Simulation summary

amorphous Ga-Zn-O with Ga:Zn = 5:1, Ga atom (bonded to 5 O; 3.47 Å from the defect) at interstitial H (charge -1; as a hydroxyl; nearest metals Ga at 2.4 Å, Ga at 2.5 Å, Zn at 2.8 Å, Ga at 2.9 Å and Ga at 3.0 Å) by HSE06 on r²SCAN geometries (remark: such values missed their lab check; a learned potential made the glass; metals trap two of the electrons; includes a lasting rearrangement of the glass) → ⁷¹Ga C_Q 7.2 MHz
4H-carborundum, defect pair of interstitial H and Ge at the Si position (H<sub>i</sub>–Ge<sub>Si</sub>), Si_k site, net magnetic moment 1 μB when the charge is 0 and 0 μB when it is -1 by HISS (remark: one charge is never the lowest (negative U); the pair isn't bound at some charges; such values missed their lab check) → spectral width of the emission at T = 0 K (e⁻ capture, initial q = 0) 0.57 eV, PL band width W(0 K) for hole capture by the -1 state 0.51 eV
amorphous SiO<sub>2</sub> surface with 1.4 free OH/nm², etch step (*O)2Si(OH)2 + H2O(g) → (*O)Si(OH)3 + *OH (H2O breaking the Si-O back bond, with a neighbouring group of the surface as the proton's relay; once the site has reacted with 1 H2O), at the silicon atom originally bound to oxygen at 1.61, 1.62, 1.63 and 1.63 Å, with the 1.63 Å bond being cleaved, 1.45 nm² slab model by r²SCAN+rVV10 (remark: one patch of a glass that a learned potential made; one site of one small amorphous model; the surface is metastable, as it has a lower form; charges from the smooth valence density) → Bader charge summed over all atoms from the incoming gas in the adsorbed-product configuration -0.13 e
adsorbate-free rutile GeO<sub>2</sub>(110), etch step *OH + *OH → *O + H2O(g) (H2O forming from OH and a neighbouring OH; once the site has reacted with 2 HCl), A<sub>cell</sub> = 1.07 nm² by r²SCAN+rVV10 (remark: not checked against measurements; other bonds change too; sensitive to the slab's thickness; the initial surface may have a lower form) → reaction energy (to the separated products, at the best site found) 2.35 eV
oxygen vacancy near the a-Al<sub>2</sub>O<sub>3</sub>/a-SiO<sub>2</sub> interface, 2.6 Å deep in a-Al<sub>2</sub>O<sub>3</sub>, measured from interface 1 by HSE06 (remark: one site in one model; a nearby site is lower; a lower state of another sort isn't counted; a lower structure may be missing; this method missed its lab check) → thermodynamic transition level ε(+2/+1) relative to the valence band maximum of amorphous Al<sub>2</sub>O<sub>3</sub> 2.83 eV
reaction HCOOH* → HCOO* + H* on Ru(0001) precovered with 2.9 TMM per nm², 1.02 nm² cell, tmm: trimethylenemethane by r²SCAN+rVV10//rev-vdW-DF2 (remark: not checked against measurements) → ΔE<sub>rxn</sub> (species adsorbed separately) -0.99 eV
clean Ge(100)-p(2×2) with buckled dimers, reaction TiCl4 → TiCl3* + Cl* (dissociative adsorption), in-plane supercell area 1.28 nm² by HSE06-D3(BJ)//r²SCAN+rVV10 (remark: not checked against measurements) → E<sub>ads</sub> of the unreacted molecule (negative = bound) -1.41 eV, E<sub>rxn</sub> (product vs. separated reactants) -1.59 eV, reaction energy for the lowest-energy site found, from separated reactants to product -1.63 eV
a-InGaZnO (In:Ga:Zn = 5:1:6), In atom (bonded to 5 O and 1 H; to 6 O without the defect; 1.81 Å from the defect) at an O vacancy holding one H (charge -1; as H on metal; the missing O was bonded to 2 In and 2 Zn; nearest metals Zn at 2.0 Å, In at 2.0 Å, Zn at 2.2 Å, In at 2.4 Å and Zn at 3.1 Å) by HSE06 on r²SCAN geometries (remark: such values missed their lab check, which had only other elements; a learned potential made the glass; it may ionize in a larger cell; metals trap two of the electrons, and in HSE06 such forms are almost never as stable as charge +1) → ¹¹⁵In quadrupolar coupling constant C_Q -334 MHz
hydroxylated α-Al2O3(0001), with 15.3 bridging OH per nm², band of the bend of OH bonded to two Al (the 5th highest in wavenumber of 7 such; 2 modes per cell) at the reacting site before the step O-H* + (O)2MoF4* → (O)3MoF3* + HF (earlier: MoF6 binds at O-H and loses F as HF, then the grafted group loses F as HF to another O-H), 1.4 nm² cell by rev-vdW-DF2 (remark: not checked against measurements; less sure, as it couples to atoms that were held) → IR band intensity per simulation cell (electric field along the surface normal) 27 km/mol
wolfram (W) [Pm-3n], Be in solid solution by optB86b-vdW on r²SCAN geometries (remark: the same calculation in r2SCAN missed its lab check on differences between solutes) → equilibrium vacancy-mechanism diffusion activation energy Q, measured from its lowest-energy site 5.96 eV
Ti_2/m-HfO<sub>2</sub>(-111) (clean surface), putative global minimum, unreacted with the surface by PBEsol (remark: the same calculation in r2SCAN+rVV10 missed its lab check; rests on an intact structure that is metastable against reacting with the surface) → energy gain per atom on clustering of isolated adatoms (positive if clustering is favorable) 0.62 eV, dissociation energy for loss of one atom as an isolated adatom 1.24 eV, energy per atom relative to the bulk metal 2.03 eV, cluster binding energy per atom with respect to atoms in vacuum (> 0 if bound) 3.80 eV
Al(CH<sub>3</sub>CH(CH<sub>2</sub>)CH<sub>3</sub>)(CH<sub>2</sub>CHCH<sub>2</sub>)* → Al(CH<sub>3</sub>CH(CH<sub>2</sub>)CH<sub>3</sub>)* + CH<sub>2</sub>CHCH<sub>2</sub>* on the Al-terminated Ni<sub>2</sub>Al<sub>3</sub>(10-11) surface by optB88-vdW//rev-vdW-DF2 (remark: the same calculation in rev-vdW-DF2 missed its lab check; the saddle has no imaginary mode on a rigid slab; the barrier may be too low, as DFT didn't follow the whole path) → forward barrier E<sub>a</sub>,fwd, referenced to the adsorbed reactant 0.06 eV
amorphous TeO<sub>2</sub> network, reaction Te-O + H2O → Te-OH + H-O of one molecule with one Te-O bond, site selected as typical, Te–O distance 2.02 Å, first shell of 4 O for the attacked Te and 2 Te for the leaving O, Te–O–Te = 119° by PBE0-D3(BJ) on r²SCAN+rVV10 geometries (remark: a learned potential made the glass) → computed E<sub>g</sub> (Γ point, unreacted cell without the molecule) 4.68 eV, computed Γ-point band gap of the supercell in the pre-reaction complex 4.78 eV
interstitial O<sub>2</sub> molecule in 5:1:3 amorphous In-Ga-Zn oxide (ratio In:Ga:Zn), mean over sites beside voids by HSE06 (remark: a learned potential made the glass; not checked against measurements, and a related check on crystals missed) → effective U of the defect 0.52 eV
PF<sub>3</sub> adsorbed on Si-terminated MnP-type RhSi(011) (axes b < a < c) precovered with 12.6 Si per nm², slab cell with a surface area of 1.58 nm² by rev-vdW-DF2 (remark: the search may have missed a lower arrangement of the layer) → shortest interfacial P–Si bond, adsorbate P to surface Si 2.57 Å, maximum F-P bond length within the adsorbate 1.61 Å
amorphous Nb<sub>2</sub>O<sub>5</sub> network, reaction Nb-O + CH3OH → Nb-OCH3 + H-O of one molecule with one Nb-O bond, final state of the reaction at one typical site: 2.15 Å bond, attacked Nb with 6 O neighbors, leaving O with 3 Nb neighbors, angles to the bond 118° and 131° by r²SCAN+rVV10 (remark: a learned potential made the glass; other bonds change too; the attacked bond doesn't fully break) → Bader charge on the attacked Nb atom 2.85 e, q<sub>Bader</sub>(leaving O) -1.31 e, Bader charge on the O atom of the molecule -1.20 e, Bader charge of the transferred hydrogen 0.65 e
reaction Cu(hfac)(vtms)* → Cu(hfac)* + vtms* on Al-terminated θ-CuAl2(001) precovered with 13.7 H per nm², 1.83 nm² cell, hfac: hexafluoroacetylacetonate, vtms: vinyltrimethylsilane, SiC5H12 by RPBE//rev-vdW-DF2 (remark: the barrier may be far too high, as the path may not begin at the reactant's lowest pose; the saddle has no imaginary mode on a rigid slab; the surface itself rearranges; the layer rearranges into a higher form than its reference, and a lower one may exist; may include a further rebuilding of the surface; it binds differently on the clean surface; the clean surface's value is doubtful; further bonds break past the saddle) → change in transition-state energy from the clean surface, with both energies relative to the gas 2.10 eV
a shorted capacitor of wurtzite Al0.67Sc0.33N (0001) between Ti-ended TiN(111) electrodes, 8 cation planes thick, ordered alloy with zigzag chains of the rarer cation, rock-salt TiN strained to fit the film, abrupt single-domain model, polarized from bottom to top, with one added N atom in the layer of cation plane 5 from the bottom, one per 55 Å², neutral cell by r²SCAN+rVV10 (remark: not checked against measurements; the electrode is strained by up to 5.6%) → energy to add one N relative to N<sub>2</sub> at 0 K, uncorrected 2.42 eV, Bader electron transfer from the defect to the bottom electrode atoms -0.16, defect-to-top-electrode electron transfer (Bader, electrode atoms only) 0.13, Bader charge of the added N -1.43 e
a-InGaZnO (In:Ga:Zn = 4:1:1), O atom (of a hydroxyl; neighbours In at 2.21 Å (which has 5 O), In at 2.39 Å (5 O), In at 2.41 Å (5 O); H at 0.968 Å; 0.97 Å from the defect) at interstitial H (charge -1; as a hydroxyl; nearest metals In at 2.6 Å, In at 2.7 Å, In at 2.7 Å, In at 2.7 Å and In at 2.7 Å) by HSE06 on r²SCAN geometries (remark: such values missed their lab check; a learned potential made the glass; the structure isn't a minimum in HSE06; it may ionize in a larger cell; metals trap two of the electrons, and in HSE06 such forms are almost never as stable as charge +1) → C_Q(¹⁷O) -6.81 MHz, electric field gradient asymmetry parameter 0.59
cleavage of the Ga–O bond by HCl in water for the GaCl<sub>2</sub>(H<sub>2</sub>O)-OGa(OH)<sub>2</sub>(H<sub>2</sub>O) cluster model of Ga<sub>2</sub>O<sub>3</sub>, 1 M pre-complexed etchant, +3 explicit H2O, new metal-ligand bond forms first by ωB97M-V/SMD//B3LYP-D4 (remark: this method missed its lab check; includes the metal's uptake of water; the metal may hold too few waters; forms with a further bridge, which can be much lower, were left out) → complexation free energy at 25 °C (reactant complex minus separated reactants) -39.8 kJ mol⁻¹, Gibbs free energy change at 25 °C from the separated reactants to transition state 1 (Ga-Cl bond-forming step) -5.9 kJ mol⁻¹, Gibbs free energy change from the separated reactants to the bond-intact intermediate bearing a new non-water ligand on the metal center at 25 °C -37.5 kJ mol⁻¹, ΔG‡(TS2) with respect to the separated reactants for Ga–O bond scission at 25 °C -8.1 kJ mol⁻¹, free energy of the product complex with respect to the isolated reactants at 25 °C -23.2 kJ mol⁻¹
beta-Ga2O3 [C2/m], Sb on Ga's site, on the Ga site with 6 O neighbours at a mean 2.00 Å, net spin 0 μB at charge +2 and 1 μB at charge +1 by HISS (remark: one charge is never the lowest (negative U)) → mass-weighted structural difference ΔQ = (Σ m<sub>i</sub> ΔR_i²)^½ between charge states +2 and +1 2.13 amu^½ Å, largest single-atom relaxation between charge states +2 and +1 0.20 Å
elementary step AlH(CH<sub>3</sub>)<sub>2</sub>Cl* + TiCl<sub>3</sub>* → Ti(CH<sub>3</sub>)Cl<sub>3</sub>* + AlH(CH<sub>3</sub>)Cl* on Al-terminated Al<sub>3</sub>Ti(110) by r²SCAN+rVV10//rev-vdW-DF2 (remark: this method puts whole depositions too far uphill; may include the slab's own magnetism) → ΔE<sub>rxn</sub> (species adsorbed separately) -0.35 eV
h-BN [P63/mmc], C on B's site next to Mg on B's site, at the measured lattice, charge -1, spin 1/2, about C1 symmetry, nucleus: B with 3 N at 1.38 to 1.51 Å, 2.59 Å from the atom with the most spin by HSE06 (remark: this charge is never the stable one) → ¹¹B quadrupolar coupling constant C<sub>Q</sub> 3.36 MHz, asymmetry parameter η 0.47, net spin within the atom's Voronoi cell 0.035 electrons, s-orbital spin population in the atom's PAW sphere 0.001 electrons, atomic p spin population ρ<sub>p</sub> (PAW sphere) 0.018 electrons
bare Co(0001), Co atom (bonded to 7 C, and to 2 Co of the surface) of intact adsorbed CoCp(CO)2, coverage 1.19 per nm² by RPBE ΔSCF on r²SCAN+rVV10 geometries (remark: its lab check passed, but had no case like this; its calibration, in a metal, may not carry over; less sure for a transition metal in a compound) → Co 2p3/2 core-level binding energy relative to E<sub>F</sub> (calibrated against one experimental peak) 779.11 eV
rutile tin(IV) oxide, defect pair of Sb at the Sn position and In at the Sn position (Sb<sub>Sn</sub>–In<sub>Sn</sub>), charge +1, spin 1/2, about Cs symmetry, nucleus: O with 2 Sn at 2.15 to 2.17 Å and 1 In at 2.28 Å, with the most spin by PBEsol on HSE06 geometries → isotropic part of the ¹⁷O hyperfine tensor -15.9 MHz, anisotropic ¹⁷O hyperfine coupling constant b (A∥ = a + 2b) -60.5 MHz, oxygen-17 quadrupole coupling constant (QCC) -2.44 MHz, net spin within the atom's Voronoi cell 0.425 electrons
P-3m1 hexagonal La<sub>2</sub>O<sub>3</sub> (01-11) film, free-standing, 6 cation layers, orientation referred to a 3.9 Å × 3.9 Å × 6.1 Å cell, in-plane strain ε<sub>xx</sub> = ε<sub>yy</sub> = +2%, uncovered faces by r²SCAN+rVV10 (remark: not checked against measurements) → mean interplanar spacing of cation planes 1 and 2 over both film surfaces, indexed from each surface inwards 2.857 Å, mean interplanar spacing of cation planes 2 and 3 over both film surfaces, indexed from each surface inwards 2.914 Å, mean interplanar spacing of cation planes 3 and 4 over both film surfaces, indexed from each surface inwards 2.891 Å
C at the Σ3 (112) symmetric tilt boundary with a [1-10] tilt axis in fcc iridium, interstitial impurity, 2.76 impurity atoms per nm² by PBEsol + spin-orbit coupling + Landauer transport (remark: the same calculation in r2SCAN missed its lab check on pure metals' clean boundaries; may not be converged) → solute-induced increase in specific grain boundary resistance -0.022 fΩ m², area-normalized resistance 0.580 fΩ m², mean reflection coefficient for electrons 52.4 %, Landauer–Büttiker conductance per unit area 0.9038 ×10¹⁵ S/m²
ordered In<sub>0.75</sub>Al<sub>0.25</sub>As [P-43m], Nb at the Al position (Nb<sub>Al</sub>), ordered phase of the alloy by DD-RSH-CAM (remark: spin-orbit coupling matters here, and is left out; less sure for a partly filled d or f shell) → transition level ε(+/0) measured from the VBM 0.49 eV, transition level ε(+/0) measured down from the CBM 0.67 eV
a-InGaZnO (In:Ga:Zn = 1:4:1), Ga atom (with a share of the trapped electrons; neighbours O at 1.87, 1.89 and 1.90 Å; nearest metal Ga at 2.59 Å; 1.54 Å from the defect) at an O vacancy (charge 0; the missing O was bonded to 2 Ga and 1 Zn; nearest metals Ga at 1.5 Å, Ga at 1.6 Å, Zn at 2.2 Å, Zn at 3.6 Å and Zn at 3.6 Å) by LAK ΔSCF on r²SCAN geometries (remark: not checked against measurements; a learned potential made the glass) → core-electron binding energy shift ΔCEBE of Ga 2p from the Ga mean in the defect-free film -0.34 eV
HfZrO4 [Pc], C on O's site next to F on O's site, polar orthorhombic phase, Hf and Zr in alternate (001) planes, charge 0, spin 1/2, on the O site with 1 Hf and 2 Zr at a mean 2.11 Å and the O site with 2 Hf and 2 Zr at a mean 2.19 Å, about C1 symmetry, nucleus: Hf with 6 O at 2.07 to 2.31 Å and 1 C at 2.26 Å, 2.26 Å from the atom with the most spin by HSE06 (remark: this charge is never the stable one; the isotropic part lacks core polarization) → isotropic hyperfine coupling constant of ¹⁷⁷Hf 82.3 MHz, axial part (A∥ − A<sub>iso</sub>)/2 of the ¹⁷⁷Hf hyperfine tensor 12.9 MHz
IGZO (ZnInGaO<sub>4</sub>) [R3m], Al at the Zn position (Al<sub>Zn</sub>), ordered model, q = +1, n<sub>def</sub> = 1×10²⁰ cm⁻³, without phonon-carrier scattering by HSE06 (partly with r²SCAN force constants) + T-matrix and Boltzmann transport (remark: the same calculation in r2SCAN missed its lab check on dopants that give free carriers; the defect's scattering is probably a little low; the real, disordered material conducts heat much less well) → mode-averaged phonon-defect scattering rate at ν = 0.5 THz 0.0092 ns⁻¹, mode-averaged phonon-defect scattering rate at ν = 1 THz 0.17 ns⁻¹, mode-averaged phonon-defect scattering rate at ν = 1.5 THz 1.3 ns⁻¹, mode-averaged phonon-defect scattering rate at ν = 2 THz 3.6 ns⁻¹
osmium-doped 2H-MoTe<sub>2</sub> (P63/mmc) at a doping level of 5.4×10²⁰ atoms/cm³ (4.17% Mo-site substitution), bulk layered host, neutral dopants in periodic supercell geometry, lattice held at undoped r2SCAN+rVV10 values, site sym. mm2, w/o SOC by LAK on r²SCAN+rVV10 geometries (remark: not checked against measurements) → computed average in-gap impurity band energy relative to the VBM 0.37 eV, computed E<sub>bottom</sub>(in-gap impurity band) − E<sub>V</sub> 0.26 eV, computed in-gap impurity band maximum above the valence band edge 0.44 eV, fractional occupation of the impurity band in the band gap 100 %, degree of localisation on Os of the impurity band in the gap 15 %, projection of the in-gap impurity band onto the atoms adjacent to Os 8 %